Relaxed structures from a DFT study of Hf on Rh's site at the 1/2⟨110⟩ edge dislocation in Rh (Fm-3m)

They can include metastable forms and reference structures, such as a clean host or a free molecule. Learned potentials proposed many of the starting structures, and made any amorphous part.

The defect in the dipole's cell (HfRh743), relaxed in PBEsol with the first 504 atoms held:
744
Lattice="41.6992 0 0 0.0692 26.1953 2.3156 0 0 9.2623" pbc="T T T"
Rh 36.153 1.019 0.745
Rh 14 1.176 0.719
Rh 38.925 1.153 0.724
Rh 0.006 1.285 0.7
Rh 11.214 1.309 0.691
Rh 2.791 1.379 0.671
Rh 5.601 1.407 0.656
Rh 8.422 1.389 0.664
Rh 22.491 7.32 0.716
Rh 25.157 7.276 0.715
Rh 27.825 7.275 0.715
Rh 30.493 7.317 0.715
Rh 19.832 7.403 0.717
Rh 33.156 7.396 0.716
Rh 17.188 7.516 0.725
Rh 35.806 7.503 0.72
Rh 38.43 7.634 0.739
Rh 27.861 0.737 0.801
Rh 30.628 0.792 0.788
Rh 33.389 0.894 0.767
Rh 14.578 7.658 0.751
Rh 12.017 7.824 0.811
Rh 41.007 7.792 0.788
Rh 1.848 7.905 0.868
Rh 4.384 7.889 0.949
Rh 9.481 7.899 0.9
Rh 6.939 7.875 0.963
Rh 7.033 3.547 1.344
Rh 12.718 3.399 1.441
Rh 1.308 3.503 1.411
Rh 9.903 3.521 1.391
Rh 4.162 3.551 1.354
Rh 23.738 2.932 1.529
Rh 26.478 2.904 1.532
Rh 29.216 2.93 1.529
Rh 20.998 3.008 1.517
Rh 31.953 3.004 1.519
Rh 18.252 3.119 1.499
Rh 34.696 3.109 1.502
Rh 37.447 3.234 1.481
Rh 15.493 3.253 1.474
Rh 40.213 3.371 1.452
Rh 29.138 9.481 1.477
Rh 31.776 9.541 1.483
Rh 34.407 9.638 1.492
Rh 37.022 9.764 1.509
Rh 13.395 9.936 1.548
Rh 39.62 9.91 1.537
Rh 34.248 16.243 1.51
Rh 36.844 16.389 1.54
Rh 0.509 10.043 1.577
Rh 3.093 10.103 1.615
Rh 5.663 10.103 1.632
Rh 8.229 10.099 1.623
Rh 10.809 10.058 1.59
Rh 39.457 16.518 1.558
Rh 0.388 16.619 1.567
Rh 3.026 16.684 1.574
Rh 5.665 16.708 1.577
Rh 8.304 16.691 1.575
Rh 5.607 5.671 1.94
Rh 2.731 5.662 2.002
Rh 8.459 5.662 1.965
Rh 11.401 5.601 2.108
Rh 16.992 5.339 2.244
Rh 35.967 5.327 2.25
Rh 14.24 5.472 2.208
Rh 38.702 5.452 2.223
Rh 41.498 5.583 2.156
Rh 30.432 11.698 2.241
Rh 7.062 25.436 2.25
Rh 22.426 5.138 2.272
Rh 25.132 5.09 2.277
Rh 27.836 5.09 2.277
Rh 30.541 5.136 2.273
Rh 19.714 5.225 2.262
Rh 33.25 5.219 2.264
Rh 33.052 11.78 2.257
Rh 35.662 11.901 2.276
Rh 38.263 12.043 2.299
Rh 12.157 12.201 2.336
Rh 40.862 12.181 2.328
Rh 32.866 18.359 2.256
Rh 35.438 18.519 2.309
Rh 38.056 18.652 2.33
Rh 1.667 18.846 2.336
Rh 40.704 18.763 2.335
Rh 4.334 18.893 2.336
Rh 7.002 18.897 2.336
Rh 9.669 18.858 2.336
Rh 34.92 25 2.33
Rh 37.693 25.135 2.309
Rh 12.598 25.284 2.283
Rh 40.458 25.262 2.287
Rh 1.52 25.368 2.266
Rh 4.286 25.429 2.251
Rh 9.834 25.385 2.261
Rh 1.765 12.274 2.36
Rh 4.365 12.309 2.383
Rh 6.959 12.308 2.386
Rh 9.555 12.281 2.368
Rh 32.139 24.871 2.355
Rh 15.391 1.105 3.046
Rh 37.538 1.086 3.05
Rh 12.607 1.247 3.021
Rh 40.314 1.221 3.028
Rh 1.398 1.339 3
Rh 4.191 1.401 2.976
Rh 7.014 1.404 2.972
Rh 9.82 1.358 2.991
Rh 23.824 7.293 3.031
Rh 26.491 7.27 3.03
Rh 29.16 7.291 3.031
Rh 21.16 7.357 3.032
Rh 31.826 7.352 3.031
Rh 34.484 7.447 3.033
Rh 18.507 7.456 3.035
Rh 15.878 7.583 3.05
Rh 37.122 7.566 3.042
Rh 31.704 13.924 3.019
Rh 34.305 14.039 3.05
Rh 29.246 0.758 3.112
Rh 32.009 0.839 3.093
Rh 34.77 0.955 3.071
Rh 13.291 7.742 3.093
Rh 39.725 7.71 3.074
Rh 0.58 7.864 3.14
Rh 36.904 14.182 3.078
Rh 39.507 14.319 3.099
Rh 0.423 14.427 3.116
Rh 10.9 14.44 3.12
Rh 3.044 14.491 3.131
Rh 5.663 14.512 3.139
Rh 8.281 14.496 3.134
Rh 36.52 20.767 3.131
Rh 39.245 20.887 3.111
Rh 0.26 20.987 3.099
Rh 2.967 21.057 3.092
Rh 5.671 21.086 3.089
Rh 8.376 21.067 3.091
Rh 3.115 7.908 3.229
Rh 10.748 7.88 3.169
Rh 33.753 20.635 3.176
Rh 5.66 7.875 3.282
Rh 8.213 7.888 3.255
Rh 2.727 3.541 3.696
Rh 5.598 3.55 3.658
Rh 8.47 3.543 3.677
Rh 11.318 3.47 3.736
Rh 25.108 2.911 3.847
Rh 27.847 2.91 3.847
Rh 22.369 2.965 3.84
Rh 30.584 2.962 3.841
Rh 19.627 3.06 3.824
Rh 33.324 3.054 3.827
Rh 16.875 3.184 3.803
Rh 36.07 3.17 3.808
Rh 14.108 3.325 3.774
Rh 38.828 3.302 3.783
Rh 41.604 3.441 3.75
Rh 27.818 9.467 3.79
Rh 30.457 9.506 3.795
Rh 33.093 9.586 3.803
Rh 35.717 9.698 3.815
Rh 38.323 9.835 3.837
Rh 14.689 9.859 3.846
Rh 32.954 16.171 3.806
Rh 35.545 16.317 3.842
Rh 1.567 23.199 3.843
Rh 9.782 23.215 3.841
Rh 4.304 23.256 3.836
Rh 7.043 23.263 3.835
Rh 12.102 10.006 3.884
Rh 40.914 9.983 3.872
Rh 1.802 10.084 3.913
Rh 4.38 10.106 3.942
Rh 6.945 10.101 3.946
Rh 9.517 10.087 3.924
Rh 38.149 16.457 3.866
Rh 40.77 16.573 3.879
Rh 1.706 16.656 3.886
Rh 4.346 16.701 3.892
Rh 6.985 16.704 3.892
Rh 9.623 16.667 3.887
Rh 32.239 22.713 3.938
Rh 35.018 22.852 3.903
Rh 37.778 22.985 3.877
Rh 40.526 23.104 3.858
Rh 9.921 5.642 4.338
Rh 4.181 5.672 4.271
Rh 7.027 5.668 4.258
Rh 1.252 5.631 4.398
Rh 15.623 5.404 4.545
Rh 12.839 5.542 4.488
Rh 40.089 5.519 4.515
Rh 23.779 5.109 4.591
Rh 26.484 5.084 4.593
Rh 29.188 5.107 4.591
Rh 21.071 5.178 4.583
Rh 31.895 5.173 4.585
Rh 18.355 5.279 4.57
Rh 34.607 5.27 4.573
Rh 37.33 5.388 4.554
Rh 31.743 11.733 4.564
Rh 34.359 11.836 4.581
Rh 36.964 11.971 4.602
Rh 39.562 12.115 4.629
Rh 34.145 18.441 4.602
Rh 36.742 18.589 4.638
Rh 39.378 18.711 4.65
Rh 36.308 25.068 4.635
Rh 39.076 25.2 4.614
Rh 0.14 25.319 4.592
Rh 11.216 25.34 4.587
Rh 2.901 25.405 4.573
Rh 5.673 25.44 4.565
Rh 8.449 25.417 4.569
Rh 0.464 12.235 4.659
Rh 10.856 12.248 4.668
Rh 3.066 12.298 4.689
Rh 5.662 12.311 4.703
Rh 8.256 12.3 4.695
Rh 0.334 18.808 4.651
Rh 3 18.874 4.652
Rh 5.669 18.9 4.652
Rh 8.336 18.883 4.652
Rh 30.748 24.82 4.686
Rh 33.53 24.933 4.658
Rh 0.006 1.285 5.331
Rh 11.214 1.309 5.322
Rh 2.791 1.379 5.302
Rh 5.601 1.407 5.287
Rh 8.422 1.389 5.295
Rh 22.491 7.32 5.347
Rh 25.157 7.276 5.346
Rh 27.825 7.275 5.346
Rh 30.493 7.317 5.347
Rh 19.832 7.403 5.348
Rh 33.156 7.396 5.347
Rh 27.861 0.737 5.432
Rh 30.628 0.792 5.419
Rh 33.389 0.894 5.398
Rh 36.153 1.019 5.376
Rh 14 1.176 5.35
Rh 38.925 1.153 5.355
Rh 17.188 7.516 5.356
Rh 35.806 7.503 5.351
Rh 38.43 7.634 5.37
Rh 14.578 7.658 5.382
Rh 12.017 7.824 5.443
Rh 41.007 7.792 5.419
Rh 33.005 13.975 5.351
Rh 35.604 14.11 5.38
Rh 38.204 14.253 5.405
Rh 40.813 14.378 5.423
Rh 1.733 14.465 5.44
Rh 9.59 14.474 5.443
Rh 37.885 20.829 5.435
Rh 40.603 20.94 5.42
Rh 1.614 21.026 5.41
Rh 9.729 21.04 5.409
Rh 4.32 21.077 5.406
Rh 7.023 21.083 5.405
Rh 1.848 7.905 5.5
Rh 9.481 7.899 5.531
Rh 4.354 14.506 5.452
Rh 6.972 14.509 5.454
Rh 32.336 20.574 5.542
Rh 35.145 20.702 5.464
Rh 4.384 7.889 5.58
Rh 6.939 7.875 5.594
Rh 1.308 3.503 6.042
Rh 7.033 3.547 5.975
Rh 9.903 3.521 6.022
Rh 4.162 3.551 5.985
Rh 20.998 3.008 6.148
Rh 18.252 3.119 6.13
Rh 34.696 3.109 6.133
Rh 37.447 3.234 6.112
Rh 15.493 3.252 6.105
Rh 12.718 3.399 6.072
Rh 40.213 3.371 6.083
Rh 29.138 9.481 6.108
Rh 31.776 9.541 6.114
Rh 34.407 9.638 6.123
Rh 37.022 9.764 6.14
Rh 34.248 16.243 6.141
Rh 5.673 23.266 6.15
Rh 23.738 2.932 6.16
Rh 26.478 2.904 6.163
Rh 29.216 2.93 6.161
Rh 31.953 3.004 6.15
Rh 13.395 9.936 6.179
Rh 39.62 9.91 6.169
Rh 0.509 10.043 6.208
Rh 3.093 10.103 6.246
Rh 10.809 10.058 6.221
Rh 36.844 16.389 6.171
Rh 39.457 16.518 6.189
Rh 0.388 16.619 6.198
Rh 3.026 16.684 6.205
Rh 5.665 16.708 6.208
Rh 8.304 16.691 6.206
Rh 33.633 22.782 6.235
Rh 36.4 22.92 6.205
Rh 39.153 23.047 6.183
Rh 0.198 23.155 6.166
Rh 2.935 23.233 6.154
Rh 8.413 23.245 6.153
Rh 11.152 23.174 6.163
Rh 5.663 10.103 6.263
Rh 8.229 10.099 6.254
Rh 2.731 5.662 6.633
Rh 5.607 5.671 6.571
Rh 8.459 5.662 6.597
Rh 11.401 5.601 6.739
Rh 14.24 5.472 6.839
Rh 41.498 5.583 6.787
Rh 22.426 5.138 6.903
Rh 25.132 5.09 6.908
Rh 27.836 5.09 6.908
Rh 30.541 5.136 6.904
Rh 19.714 5.225 6.893
Rh 33.25 5.219 6.895
Rh 16.992 5.339 6.875
Rh 35.967 5.327 6.881
Rh 38.702 5.452 6.854
Rh 30.432 11.698 6.872
Rh 33.052 11.78 6.888
Rh 35.662 11.901 6.907
Rh 38.263 12.043 6.93
Rh 32.866 18.359 6.887
Rh 35.438 18.519 6.94
Rh 37.693 25.135 6.94
Rh 12.598 25.284 6.914
Rh 40.458 25.262 6.919
Rh 1.52 25.368 6.897
Rh 4.286 25.429 6.883
Rh 7.062 25.436 6.881
Rh 9.834 25.385 6.892
Rh 12.157 12.201 6.967
Rh 40.862 12.181 6.959
Rh 1.765 12.274 6.991
Rh 4.365 12.309 7.014
Rh 6.959 12.308 7.017
Rh 9.555 12.281 6.999
Rh 38.056 18.652 6.961
Rh 1.667 18.846 6.967
Rh 40.704 18.763 6.967
Rh 4.334 18.893 6.967
Rh 7.002 18.897 6.967
Rh 9.669 18.858 6.967
Rh 32.139 24.871 6.986
Rh 34.92 25 6.961
Rh 1.398 1.339 7.631
Rh 4.191 1.401 7.607
Rh 7.014 1.404 7.603
Rh 9.82 1.358 7.622
Rh 31.704 13.924 7.65
Rh 29.246 0.758 7.742
Rh 32.009 0.839 7.724
Rh 34.77 0.955 7.702
Rh 15.391 1.105 7.677
Rh 37.538 1.086 7.681
Rh 12.607 1.247 7.652
Rh 40.314 1.221 7.659
Rh 23.824 7.293 7.662
Rh 26.491 7.27 7.661
Rh 29.16 7.291 7.662
Rh 21.16 7.357 7.663
Rh 31.826 7.352 7.662
Rh 34.484 7.447 7.663
Rh 18.507 7.456 7.666
Rh 15.878 7.583 7.681
Rh 37.122 7.566 7.673
Rh 13.291 7.742 7.723
Rh 39.725 7.71 7.705
Rh 34.305 14.039 7.682
Rh 36.904 14.182 7.709
Rh 39.507 14.319 7.73
Rh 0.423 14.427 7.747
Rh 39.245 20.887 7.742
Rh 0.26 20.987 7.73
Rh 2.967 21.057 7.723
Rh 5.671 21.086 7.721
Rh 8.376 21.067 7.722
Rh 0.58 7.864 7.771
Rh 10.748 7.88 7.8
Rh 10.9 14.44 7.751
Rh 3.044 14.491 7.762
Rh 5.663 14.512 7.77
Rh 8.281 14.496 7.765
Rh 33.753 20.635 7.808
Rh 36.52 20.767 7.763
Rh 3.115 7.909 7.86
Rh 5.66 7.875 7.913
Rh 8.213 7.888 7.885
Rh 2.727 3.541 8.327
Rh 5.598 3.55 8.288
Rh 8.47 3.543 8.308
Rh 16.874 3.183 8.434
Rh 36.07 3.17 8.439
Rh 14.108 3.325 8.405
Rh 38.828 3.302 8.414
Rh 41.604 3.441 8.381
Rh 11.318 3.469 8.366
Rh 27.818 9.467 8.421
Rh 30.457 9.506 8.426
Rh 33.093 9.586 8.434
Rh 35.717 9.698 8.446
Rh 32.954 16.171 8.437
Rh 25.108 2.911 8.478
Rh 27.847 2.91 8.478
Rh 22.369 2.965 8.471
Rh 30.584 2.962 8.472
Rh 19.627 3.06 8.455
Rh 33.324 3.054 8.457
Rh 38.323 9.835 8.468
Rh 14.689 9.859 8.477
Rh 12.102 10.006 8.515
Rh 40.914 9.983 8.503
Rh 1.802 10.084 8.544
Rh 35.545 16.317 8.473
Rh 38.149 16.457 8.497
Rh 40.77 16.573 8.51
Rh 1.706 16.656 8.517
Rh 4.346 16.701 8.523
Rh 6.985 16.704 8.523
Rh 9.623 16.667 8.518
Rh 35.018 22.852 8.534
Rh 37.778 22.985 8.508
Rh 40.526 23.104 8.489
Rh 1.567 23.199 8.474
Rh 9.782 23.215 8.472
Rh 4.304 23.256 8.467
Rh 7.043 23.263 8.466
Rh 4.38 10.106 8.573
Rh 6.945 10.101 8.577
Rh 9.517 10.087 8.555
Rh 32.239 22.713 8.569
Rh 4.181 5.672 8.902
Rh 7.027 5.668 8.889
Rh 1.251 5.631 9.029
Rh 9.921 5.642 8.969
Rh 12.839 5.542 9.119
Rh 40.089 5.519 9.145
Rh 23.779 5.109 9.221
Rh 26.484 5.084 9.224
Rh 29.188 5.107 9.222
Rh 21.071 5.178 9.214
Rh 31.895 5.173 9.216
Rh 18.355 5.279 9.201
Rh 34.607 5.27 9.204
Rh 15.623 5.404 9.176
Rh 37.33 5.388 9.185
Rh 31.743 11.733 9.195
Rh 34.359 11.836 9.212
Rh 36.964 11.971 9.233
Rh 34.145 18.441 9.233
Rh 39.076 25.2 9.245
Rh 0.14 25.319 9.223
Rh 11.216 25.34 9.218
Rh 2.901 25.405 9.204
Rh 5.673 25.44 9.196
Rh 8.449 25.417 9.2
Rh 39.562 12.115 9.259
Rh 0.464 12.235 9.29
Rh 10.856 12.248 9.299
Rh 3.066 12.298 9.32
Rh 5.662 12.311 9.334
Rh 8.256 12.3 9.326
Rh 36.742 18.589 9.269
Rh 39.378 18.711 9.28
Rh 0.334 18.808 9.282
Rh 3 18.874 9.282
Rh 5.669 18.9 9.283
Rh 8.336 18.883 9.282
Rh 30.748 24.82 9.317
Rh 33.53 24.933 9.288
Rh 36.308 25.068 9.266
Rh 33.005 13.975 9.982
Rh 35.604 14.11 10.011
Rh 38.204 14.253 10.035
Rh 1.614 21.026 10.041
Rh 9.729 21.04 10.04
Rh 4.32 21.078 10.036
Rh 7.023 21.083 10.036
Rh 40.813 14.378 10.054
Rh 1.733 14.465 10.071
Rh 4.354 14.506 10.083
Rh 6.972 14.509 10.085
Rh 9.59 14.474 10.074
Rh 35.145 20.702 10.095
Rh 37.885 20.829 10.066
Rh 40.603 20.94 10.051
Rh 32.336 20.574 10.173
Rh 36.4 22.92 10.836
Rh 39.153 23.047 10.813
Rh 0.198 23.155 10.796
Rh 2.935 23.233 10.785
Rh 8.413 23.245 10.784
Rh 11.152 23.174 10.794
Rh 5.673 23.266 10.781
Rh 33.633 22.782 10.866
Rh 16.78 1.033 0.744
Rh 25.091 0.745 0.803
Rh 22.316 0.799 0.79
Rh 19.548 0.902 0.768
Rh 23.933 16.081 1.421
Rh 29.079 16.064 1.43
Rh 21.224 9.546 1.483
Rh 23.86 9.483 1.477
Rh 26.499 9.462 1.474
Rh 18.597 9.646 1.496
Rh 15.986 9.78 1.515
Rh 21.353 16.126 1.465
Rh 31.661 16.115 1.468
Rh 18.773 16.248 1.503
Rh 16.173 16.402 1.534
Rh 13.563 16.533 1.556
Rh 10.938 16.632 1.567
Rh 25.236 18.303 2.085
Rh 27.795 18.283 2.095
Rh 22.576 11.701 2.239
Rh 25.194 11.664 2.228
Rh 27.812 11.662 2.229
Rh 22.696 18.26 2.179
Rh 30.331 18.26 2.17
Rh 19.957 11.783 2.257
Rh 17.349 11.911 2.277
Rh 14.752 12.062 2.303
Rh 20.124 18.364 2.272
Rh 17.57 18.526 2.307
Rh 14.96 18.668 2.332
Rh 12.323 18.78 2.335
Rh 18.144 25.014 2.334
Rh 15.368 25.153 2.308
Rh 23.738 24.803 2.389
Rh 26.55 24.77 2.398
Rh 29.357 24.786 2.384
Rh 20.937 24.878 2.359
Rh 21.309 13.913 3.028
Rh 23.909 13.877 2.987
Rh 26.505 13.86 2.976
Rh 29.102 13.869 2.989
Rh 18.71 14.045 3.047
Rh 26.478 0.734 3.119
Rh 20.933 0.846 3.094
Rh 23.701 0.765 3.112
Rh 18.167 0.964 3.071
Rh 16.112 14.194 3.076
Rh 13.512 14.336 3.1
Rh 16.529 20.782 3.144
Rh 13.796 20.906 3.115
Rh 11.083 21.005 3.099
Rh 19.301 20.648 3.208
Rh 22.237 20.542 3.334
Rh 30.874 20.53 3.304
Rh 25.126 20.511 3.414
Rh 27.96 20.499 3.413
Rh 25.226 16.072 3.731
Rh 27.793 16.064 3.734
Rh 22.541 9.509 3.795
Rh 25.179 9.468 3.789
Rh 19.909 9.59 3.804
Rh 17.289 9.71 3.819
Rh 22.649 16.086 3.763
Rh 30.369 16.079 3.763
Rh 20.062 16.174 3.803
Rh 17.47 16.321 3.836
Rh 14.87 16.47 3.863
Rh 12.252 16.588 3.878
Rh 20.827 22.717 3.942
Rh 18.033 22.866 3.917
Rh 15.273 23.003 3.881
Rh 12.523 23.125 3.857
Rh 23.687 22.647 4.001
Rh 26.548 22.626 4.026
Rh 29.412 22.626 3.993
Rh 23.979 18.288 4.428
Rh 26.521 18.297 4.392
Rh 29.065 18.265 4.44
Rh 23.886 11.677 4.548
Rh 26.503 11.659 4.542
Rh 29.122 11.675 4.549
Rh 21.416 18.303 4.509
Rh 31.598 18.293 4.531
Rh 21.266 11.739 4.563
Rh 18.651 11.842 4.582
Rh 16.049 11.983 4.604
Rh 13.454 12.136 4.634
Rh 18.841 18.441 4.59
Rh 16.268 18.599 4.636
Rh 13.646 18.728 4.648
Rh 16.754 25.084 4.638
Rh 13.981 25.222 4.612
Rh 10.996 18.823 4.651
Rh 22.33 24.829 4.688
Rh 25.139 24.779 4.711
Rh 27.957 24.769 4.709
Rh 19.542 24.938 4.663
Rh 22.611 13.893 5.321
Rh 25.21 13.866 5.293
Rh 27.803 13.86 5.295
Rh 30.403 13.889 5.317
Rh 25.09 0.745 5.433
Rh 22.316 0.8 5.42
Rh 19.55 0.901 5.398
Rh 16.781 1.032 5.374
Rh 20.007 13.979 5.352
Rh 17.407 14.114 5.375
Rh 14.812 14.268 5.404
Rh 12.206 14.393 5.425
Rh 15.161 20.846 5.442
Rh 12.44 20.959 5.421
Rh 17.917 20.713 5.488
Rh 20.776 20.582 5.583
Rh 23.695 20.527 5.692
Rh 26.538 20.502 5.74
Rh 29.401 20.504 5.693
Rh 26.509 16.069 6.046
Rh 21.224 9.546 6.114
Rh 23.86 9.482 6.107
Rh 26.498 9.465 6.105
Rh 18.596 9.645 6.126
Rh 15.988 9.782 6.147
Rh 21.358 16.126 6.097
Rh 23.942 16.072 6.06
Rh 29.079 16.064 6.06
Rh 31.662 16.115 6.099
Rh 18.762 16.234 6.135
Rh 16.173 16.398 6.168
Rh 13.563 16.533 6.186
Rh 10.938 16.633 6.198
Rh 19.441 22.779 6.247
Rh 16.655 22.932 6.212
Rh 13.898 23.066 6.184
Rh 25.117 22.636 6.335
Rh 27.98 22.622 6.332
Rh 22.246 22.693 6.271
Rh 30.834 22.656 6.278
Rh 22.696 18.291 6.748
Rh 25.236 18.295 6.713
Rh 27.796 18.286 6.72
Rh 20.137 18.332 6.834
Rh 30.331 18.261 6.8
Rh 22.575 11.698 6.871
Rh 25.193 11.665 6.859
Rh 27.813 11.661 6.859
Rh 19.959 11.779 6.888
Rh 17.349 11.911 6.909
Rh 14.751 12.06 6.934
Rh 17.58 18.523 6.933
Rh 15.368 25.152 6.94
Rh 14.963 18.666 6.955
Rh 12.324 18.779 6.965
Rh 23.732 24.8 7.018
Rh 26.548 24.77 7.027
Rh 29.357 24.786 7.015
Rh 20.935 24.881 6.992
Rh 18.15 25.007 6.963
Rh 21.31 13.934 7.648
Rh 23.918 13.857 7.615
Rh 26.509 13.857 7.607
Rh 29.103 13.867 7.619
Rh 20.933 0.845 7.726
Rh 23.702 0.766 7.745
Rh 18.165 0.966 7.702
Rh 18.698 14.014 7.672
Rh 16.109 14.192 7.707
Rh 13.51 14.335 7.731
Rh 13.8 20.905 7.745
Rh 11.084 21.005 7.73
Rh 26.48 0.738 7.751
Rh 19.348 20.624 7.844
Rh 16.535 20.777 7.777
Rh 30.878 20.53 7.934
Rh 22.312 20.61 7.935
Rh 27.961 20.501 8.042
Rh 25.119 20.508 8.052
Rh 22.541 9.51 8.427
Rh 25.179 9.467 8.421
Rh 19.909 9.591 8.436
Rh 22.647 16.093 8.383
Rh 25.228 16.064 8.361
Rh 27.795 16.061 8.364
Rh 30.37 16.079 8.394
Rh 20.055 16.152 8.428
Rh 17.289 9.708 8.45
Rh 17.467 16.316 8.465
Rh 14.867 16.467 8.493
Rh 12.251 16.588 8.509
Rh 18.048 22.853 8.539
Rh 15.276 23.001 8.512
Rh 12.524 23.124 8.488
Rh 29.414 22.625 8.624
Rh 20.841 22.721 8.585
Rh 23.716 22.669 8.648
Rh 26.546 22.628 8.656
Rh 26.536 18.298 9.024
Rh 23.983 18.269 9.055
Rh 29.061 18.264 9.07
Hf 21.406 18.427 9.138
Rh 21.266 11.745 9.195
Rh 23.885 11.676 9.181
Rh 26.503 11.658 9.174
Rh 29.122 11.675 9.181
Rh 18.652 11.838 9.216
Rh 16.049 11.985 9.237
Rh 31.596 18.292 9.162
Rh 18.83 18.413 9.241
Rh 13.982 25.221 9.242
Rh 13.454 12.136 9.266
Rh 16.247 18.601 9.265
Rh 13.649 18.727 9.279
Rh 11 18.824 9.282
Rh 22.334 24.833 9.322
Rh 25.147 24.788 9.345
Rh 27.957 24.77 9.339
Rh 19.543 24.943 9.29
Rh 16.758 25.08 9.264
Rh 22.61 13.9 9.947
Rh 25.208 13.866 9.925
Rh 27.803 13.861 9.927
Rh 30.403 13.889 9.949
Rh 20.009 13.982 9.98
Rh 17.412 14.118 10.008
Rh 14.814 14.269 10.036
Rh 12.206 14.393 10.057
Rh 17.917 20.711 10.111
Rh 15.16 20.848 10.075
Rh 12.439 20.959 10.052
Rh 23.672 20.515 10.335
Rh 29.404 20.504 10.323
Rh 20.768 20.663 10.28
Rh 26.545 20.502 10.367
Rh 26.508 16.072 10.674
Rh 16.651 22.933 10.84
Rh 13.897 23.067 10.815
Rh 22.282 22.689 10.927
Rh 30.835 22.656 10.909
Rh 19.396 22.819 10.88
Rh 25.122 22.633 10.971
Rh 27.979 22.621 10.963
